First-principles data

ωB97M-V//ωB97X-D3(BJ) run on product complex of the gas-phase oxygen transfer Rh(acac)(cod) + N2O → RhO(acac)(cod) + N2, singlet; acac: acetylacetonate, cod: 1,5-cyclooctadiene (remark: not checked against measurements; spin-contaminated) finished: relative enthalpy at 298 K (vs. separated reactants) = 32.9 kJ/mol
PBE0-D3(BJ)//ωB97X-D3(BJ) run on reactant complex of the gas-phase oxidative addition IrCp + NH3 → IrH(NH2)Cp, on the triplet surface (remark: not checked against measurements; strong spin-orbit coupling is left out) finished: relative enthalpy at 298 K (vs. separated reactants) = -162.3 kJ/mol
PBE0-D3(BJ)//ωB97X-D3(BJ) run on the reactant complex of the gas-phase abstraction Rh(MeCp)(chd) + OH → Rh(cyclo[C(CH2)CHCHCHCH])(chd) + H2O, doublet; chd: 1,3-cyclohexadiene (remark: not checked against measurements) finished: relative enthalpy at 298 K (vs. separated reactants) = -71.2 kJ/mol
r²SCAN-D4//ωB97X-D3(BJ) run on intermediate minimum on the potential energy surface for the gas-phase oxidative addition Pt(CH3)2 + PH3 → PtH(CH3)2(PH2), S = 0, new bonds formed and old bonds not yet broken (remark: not checked against measurements; strong spin-orbit coupling is left out) finished: relative enthalpy at 298 K (vs. separated reactants) = -89.6 kJ/mol
PW6B95-D3(BJ)//ωB97X-D3(BJ) run on association complex formed by MoO2I2 and Al(C2H5)3 in the gas phase before they exchange ligands to yield MoO2(C2H5)I and Al(C2H5)2I, multiplicity: singlet (remark: not checked against measurements) finished: relative enthalpy at 298 K (vs. separated reactants) = -65.2 kJ/mol
ωB97M-V//ωB97X-D3(BJ) run on product complex of the gas-phase ligand exchange TiHCpCl2 + AlH3 → TiH2CpCl + AlH2Cl, multiplicity: singlet (remark: not checked against measurements) finished: relative enthalpy at 298 K (vs. separated reactants) = -138.7 kJ/mol
ωB97M-V//ωB97X-D3(BJ) run on the reactant complex of the gas-phase ligand exchange PtF6 + BCl3 → PtClF5 + BCl2F, triplet (remark: not checked against measurements; strong spin-orbit coupling is left out) finished: relative enthalpy at 298 K (vs. separated reactants) = -124.3 kJ/mol